DFT results

the gas-phase reaction AlMe2(OtBu) → AlMe(OtBu) + Me was studied in a collision-limit estimate on ωB97M-V//PBE0-D3(BJ) (remark: not checked against measurements), where its log10 of an upper bound on the high-pressure rate constant in s⁻¹ at 200 °C equals -21.2, its log10 of an upper bound on the high-pressure rate constant in s⁻¹ at 300 °C equals -14.3 and its log10 of an upper bound on the high-pressure rate constant in s⁻¹ at 400 °C equals -9.5.